DFT results

With PBE, we obtain for sodium hydroxide [Pbcm] (+1.5% equibiaxial strain in (010)) (remark: doubtful) a directional harmonic mean hole mass ⟨1/mh*⟩⁻¹ of 1.408 mₑ.
Calculations on ordered In0.25Al0.75N [P-6m2] with PBE yield a directional harmonic mean hole mass ⟨1/mh*⟩⁻¹ of 0.547 mₑ.
With PBE+D3, we obtain for orthorhombic zinc germanium nitride (biaxially strained by +2% in the (001) plane, cell otherwise fixed) a directional harmonic mean hole mass ⟨1/mh*⟩⁻¹ of 0.385 mₑ, a strain energy per atom of 11.07 meV atom⁻¹ and an average of the two in-plane principal stresses (tension taken as positive) of 7.248 GPa.
With PBE, we obtain for AlGa2PAs2 [Imm2] a directional harmonic mean hole mass ⟨1/mh*⟩⁻¹ of 0.156 mₑ, a Voigt–Reuss–Hill shear modulus of 43.31 GPa, a VRH-averaged elastic modulus E of 107.3 GPa, a Hill-averaged Poisson ratio of 0.238 and an empirically estimated Vickers hardness of 6.540 GPa.
With PBEsol, we obtain for an ultrathin sheet of Pb3SO6 a directional harmonic mean hole mass ⟨1/mh*⟩⁻¹ of 1.215 mₑ.
Calculations on an ultrathin sheet of ordered Hf0.5Ti0.5S2 with optB86b-vdW yield a directional harmonic mean hole mass ⟨1/mh*⟩⁻¹ of 0.195 mₑ.
Calculations on MgZn5O6 [P3m1] (uniaxial strain ε = +3% along [1-100]) with PBEsol yield a directional harmonic mean hole mass ⟨1/mh*⟩⁻¹ of 0.562 mₑ, a strain energy per atom of 3.881 meV atom⁻¹ and a uniaxial tensile stress (negative in compression) of 3.650 GPa.
With AM05, we obtain for Ga2AlN3 [Cm] (+1.5% equibiaxial strain in (001)) a directional harmonic mean hole mass ⟨1/mh*⟩⁻¹ of 0.552 mₑ.
Calculations on an ultrathin sheet of Sn3SSe5 with PBEsol yield a directional harmonic mean hole mass ⟨1/mh*⟩⁻¹ of 0.391 mₑ.
With r2SCAN, we obtain for magnesium oxide a directional harmonic mean hole mass ⟨1/mh*⟩⁻¹ of 0.895 mₑ.
With PBEsol, we obtain for ordered In0.5Ga0.25Al0.25N [P3m1] (-1% equibiaxial strain in (0001)) a directional harmonic mean hole mass ⟨1/mh*⟩⁻¹ of 0.265 mₑ, a strain energy per atom of 2.571 meV atom⁻¹ and an average of the two in-plane principal stresses (tension taken as positive) of -3.124 GPa.
Calculations on CaGaGeH [P3m1] (+1% equibiaxial strain in (0001)) with PBE (remark: doubtful) yield a directional harmonic mean hole mass ⟨1/mh*⟩⁻¹ of 0.283 mₑ.
With PBE, we obtain for TiZrGe2O8 [I-4m2] a directional harmonic mean hole mass ⟨1/mh*⟩⁻¹ of 2.448 mₑ.
With SCAN, we obtain for GeSi2O6 [C2] (uniaxial strain ε = -3% along [100]) (remark: doubtful) a directional harmonic mean hole mass ⟨1/mh*⟩⁻¹ of 4.427 mₑ.
With PBEsol, we obtain for an ultrathin sheet of Sn3Se4S2 (-2% in-plane uniaxial strain perpendicular to the shortest lattice vector) a directional harmonic mean hole mass ⟨1/mh*⟩⁻¹ of 0.367 mₑ, a strain energy per atom of 3.642 meV atom⁻¹ and a 2D uniaxial stress σ (positive in tension) of -1.385 N/m.
Calculations on zirconium silicate [C2] with PBE yield a directional harmonic mean hole mass ⟨1/mh*⟩⁻¹ of 1.587 mₑ.